* SrMg2N2 (space group P-3m1), +0.8% biaxial strain in the (0001) plane: PET-OMAD-S (machine-learned potential) energy relative to the unstrained cell 1.219 meV/atom, mean in-plane stress, positive in tension 1.699 GPa